[RPBE//rev-vdW-DF2] reaction Ru(C6H6)(chd)* → Ru(cyclo[CCHCHCHCHCH])(chd)* + H* on Ru(0001) precovered with 7.5 NH per nm², 1.59 nm² cell, chd: 1,3-cyclohexadiene (remark: the reactant is unbound in this method, so this means little): Ea from the adsorbed reactant = 1.43 eV
[RPBE//rev-vdW-DF2] direct dissociation of CN* to adsorbed C and adsorbed N over Mo(110): Ea from the adsorbed reactant = 1.41 eV